[r²SCAN] SnSi7 (Amm2): largest Si–ligand distance in the first coordination shell = 2.534 Å